Computed values

At the hybrid DFT (HSE06) level, MnCu2In (Fm-3m) shows a net magnetic moment of 1.1 μB/atom. Experimentally, it has a saturation moment per atom of 1.01 μB (L2_1 (Heusler), per Mn atom, from saturation magnetisation at 0 K, magnetic measurements). At the TASK level, an Al(Nb) center in IrNb (P4/mmm) (dopant: Al, 6.25%) shows a density of states within about 0.4 eV of the Fermi level of 0.720 states/eV per atom. At the PBEsol+D3(BJ) level, a neutral Sn(Si) center (next to 2 C) in GeSi3C3Sn (C2) (supercell size: 32 atoms) shows a computed gap between filled and empty levels of 0.149 eV. According to DFT (r2SCAN), a (10-10) slab of AuV6 (parent-cubic {541} orientation, thickness of about 10 Å, with replacement of the outermost vanadium by manganese) has a work function of 4.5 eV.